Simulation summary

Q: What does DFT (r2SCAN) give for ScIrIn5 (P4/mmm)?
A: The bulk modulus is 87 GPa.

Task: estimate the r²SCAN+rVV10 result for a (101)-oriented surface of trinickel boride (Ni3B) (Pnma) (spin-unpolarized).
Answer: work function Φ 4.80 eV

Task: estimate the DFT (r2SCAN) result for a CoNi(100) slab (Pmma).
Answer: work function Φ 5.02 eV

Q: What does DFT (r2SCAN) give for a SrRu2B2(101) slab (Fddd)?
A: The surface formation energy is 1.41 J m⁻².

Task: estimate the an optimally tuned hybrid (PBE-based) result for In3GaP4 (P-43m).
Answer: optimally tuned αSR 21.8 % and spread of the Wannier function used for tuning 3.61 Å²

Task: estimate the DFT (r2SCAN) result for Fe31Ga (Fm-3m).
Answer: V/N 11.8 Å3/atom

Q: What does HSE06, as a correction to r²SCAN+rVV10 give for an olivine cadmium orthogermanate(100) slab?
A: The HSE06 ionization potential is 6.88 eV and the electron affinity (EA) from the HSE06 hybrid functional is 4.06 eV.

Q: What does DFT (r2SCAN) give for the point defect Va(In)× in Nd2Rh4In3 (Cmce) (remark: 4f moments left out)?
A: The change in net spin moment caused by a single vacancy is 0.00 μB.

Q: What does hybrid DFT (HSE06) give for CaPtF6 (R-3)?
A: The calculated smallest direct band-gap energy Eg,dir is 4.99 eV.

Q: What does hybrid DFT (HSE06) give for Ca2Ti2O5Br2 (I4/mmm)?
A: The calculated smallest direct band-gap energy Eg,dir is 3.75 eV and the calculated band gap with SOC is 3.58 eV.

Q: What does DFT (r2SCAN) give for Sr2Sc2Ge2O (I4/mmm)?
A: The shear modulus G is 49 GPa and the Young's modulus is 115 GPa.

Task: estimate the r²SCAN+rVV10 result for Zr5TaC6 (C2/m).
Answer: bulk modulus 252 GPa